Within r2SCAN molecular dynamics, the recoil ejection of S from the surface of molybdenum (110) (clean starting surface, added sulfur coverage 10.7 nm⁻²) (outward normal impulse on an outermost sulfur atom bound to the surface via 3 molybdenum neighbors, recoil energy 5.605 eV, one trajectory in a 0.84 nm² simulation cell at 0 K) is found to have a largest force drawing S back toward the surface of 3.77 eV/Å, a S rise at F_max of 0.61 Å, an angle between the flight direction and the surface normal as the S comes clear of 3 deg, an E_kin,∥(S) on clearing the surface of 0.00 eV, a kinetic energy of the substrate when S clears the surface of 0.35 eV and a maximum atomic displacement in the slab as the S atom clears the surface of 0.15 Å.